Calculated properties

At the HSE06 level, the point defect Ag_Si in hafnon (HfO4Si) (remark: a further charge may be stable) shows a most positive stable charge state of 1 e and a minimum stable charge state of -3 e.
At the PBEsol level, adsorbed atomic Cl on the (110) surface of AlRu (Pm-3m) (bulk-terminated stepped (5 4 -1) surface, step edge along [1-11], terrace width 10.9 Å, one Cl per 10.3 Å of step length, step site coordinated to 1 Ru at the foot of the step, 1 Ru on the terrace and 1 Ru at the step edge) (remark: converged only to about 0.04 eV) shows a work-function shift Δφ with respect to the clean surface of -0.03 eV.
According to PBE0-D3(BJ)//ωB97X-D3(BJ), Mo(C6H6)(CO)2 + CH3CH2I → Mo(C2H5)(C6H6)I(CO)2 (gas phase, oxidative addition) (remark: the same calculation in ωB97M-V missed its lab check on activation energies; backside and radical paths weren't searched) has a ΔH‡(298 K) relative to separated reactants on the singlet surface of 8.8 kJ/mol.
According to harmonic transition-state theory on optB88-vdW//rev-vdW-DF2, the reaction Ir(MeCp)(cod)* + O* → Ir(cyclo[C(CH2)CHCHCHCH])(cod)* + OH* on Ir(100) (cod: 1,5-cyclooctadiene) (remark: the same calculation in rev-vdW-DF2 missed its lab check on barriers; an adsorbate's ring lies on the surface, and has nearly left its metal) has a base-10 logarithm of the per-site reverse rate constant in s⁻¹ at 300 °C and unit coverages of -18.8.
At the HSE06 (partly with r²SCAN force constants) + T-matrix and Boltzmann transport level, the point defect Fe_Zr in monoclinic O2Zr (charge state -1, 5 unpaired electrons, free-carrier scattering neglected, defect concentration 1 × 10²⁰ cm⁻³, directionally averaged) (remark: the same calculation in r2SCAN missed its lab check on dopants that give free carriers; the defect's scattering is probably a little low; leaves out scattering by the defect's spin or reorientation; the host's anharmonic force constants fit less well than usual) shows a κ_lat at 300 K with boundary scattering (L = 20 nm) of 4.70 W/(m·K), a κ_lat at 300 K with boundary scattering (L = 100 nm) of 6.59 W/(m·K) and a κ_lat at 300 K with boundary scattering (L = 1000 nm) of 8.47 W/(m·K).
According to rev-vdW-DF2 with HSE06 band edges, the point defect Re_Sc in cubic O3Sc2 (Ia-3) (Wyckoff 8a site with 6 O neighbours, mean distance 2.12 Å, chemical potentials set to the elemental phases) (remark: not checked against measurements) has an E_form (EF at midgap) of 6.81 eV and a q minimizing the formation energy E_f(q) at EF = Eg/2 above the VBM of 1 e.
At the HSE06 on r²SCAN geometries level, an O atom (bonded to 2 Ga and 1 Zn; 3.25 Å from the defect) at an O vacancy (charge +2; the missing O was bonded to 3 Ga; nearest metals Ga at 1.7 Å, Ga at 2.3 Å, Ga at 2.3 Å, Ga at 3.4 Å and Ga at 3.6 Å) in amorphous In-Ga-Zn oxide (In:Ga:Zn = 1:4:1) (remark: such values missed their lab check; a learned potential made the glass) shows a C_Q(¹⁷O) of -5.04 MHz.
According to optB88-vdW//rev-vdW-DF2, splitting of SiH2Cl2* into SiH2Cl* and Cl* on Si-terminated RhSi(011) in the MnP structure type, indexed with b < a < c, precovered by 12.6 Si per square nanometre (A = 1.58 nm²) (remark: the same calculation in rev-vdW-DF2 missed its lab check on clean surfaces' barriers; the search may have missed a lower arrangement of the layer) has an ETS − EIS, with the adsorbed reactant as initial state of 0.55 eV and a TS energy vs. gas-phase reactant of 0.04 eV.
At the LDA level, an antiparallel bilayer of GaSe-type AlS on GaS in AbbA AccA stacking (anion positions in capital letters, lowest plane first, strained to remove the lattice mismatch) (remark: not checked against measurements) shows a relative energy with respect to AbbA BaaB stacking of 48.28 meV per unit cell, a van der Waals gap (distance between facing atomic planes) of 3.705 angstrom and an electrostatic potential jump from the vacuum below to the vacuum above of 8.5 mV.
According to r2SCAN, an O atom (bonded to 1 Ga and 2 Zn; 3.06 Å from the defect) at interstitial H (charge -1; as H on metal; nearest metals Zn at 1.6 Å, Zn at 1.8 Å, Ga at 2.9 Å, Zn at 3.2 Å and Zn at 3.3 Å) in amorphous Ga-Zn-O with Ga:Zn = 1:1 (remark: not checked against measurements; a learned potential made the glass; usually not the lowest form at this charge; without the cell's charged background, about 0.2 eV higher per unit of positive charge; with the core hole its sign may differ) has an initial-state O 1s core-level binding energy shift relative to the O average in the defect-free film of -0.20 eV and a change in the atom's initial-state O 1s binding energy on introducing the defect of 0.11 eV.
At the r2SCAN level, antipolar orthorhombic (Pbca) ZrO2 co-doped with 3.12 cat.% Ge and 3.12 cat.% Sn (zero stress, one Zr30GeSnO64 special quasirandom structure (SQS)) (remark: not checked against measurements) shows an energy relative to the polar orthorhombic Pca2_1 phase of 9.1 meV per formula unit.
At the ωB97M-V//ωB97X-D3(BJ) level, the gas-phase protolysis BBr(NH2)2 + NH3 → B(NH2)3 + HBr shows an Eckart tunneling correction factor for the highest transition state at 100 °C of 1, an Eckart tunneling correction factor for the highest transition state at 200 °C of 1, an Eckart tunneling correction factor for the highest transition state at 300 °C of 1 and an Eckart tunneling correction factor for the highest transition state at 400 °C of 1.